Compound & Space group & Method & Calculated energy band gap [eV] \\
\hline
RbAc2AsS2 & P-3m1, #164 & HSE06 & 1.85 \\
Li2Cl3 & C2/m, #12 & DD-r²SCANH & 6.23 \\